[r2SCAN on r2SCAN+rVV10 geometries] clean Cu(100) surface, N atom (in NH2; bonded to 2 H, and to 2 Cu of the surface) of the adsorbed product of the step NH3 → NH2* + H* (NH3 dissociates at a bond to H), adsorbed at an areal density of 0.99/nm² (remark: the product may have lower forms): Bader charge on N in the ground state = -1.26 e, QTAIM charge of N in the presence of the core hole, including the hole's charge = -1.23 e, Bader electrons gained by the adsorbate upon core-hole creation (overestimates the charge transfer) = 0.54
[HSE06 hybrid DFT] hafnon (hafnium(IV) silicate), H–B defect pair (H_i–B_Si), charge -1, spin 1/2, about C1 symmetry, nucleus: O with 1 Si at 1.65 Å and 2 Hf at 2.08 to 2.26 Å, 2.79 Å from the atom with the most spin (remark: this charge is never the stable one): ¹⁷O principal hyperfine coupling constant (smallest in magnitude) = -39.0 MHz, intermediate-magnitude principal value of the ¹⁷O hyperfine tensor = -39.1 MHz, principal component of A(¹⁷O) with the largest absolute value = -60.8 MHz, core-polarization contribution to the ¹⁷O isotropic hyperfine coupling constant = 5.06 MHz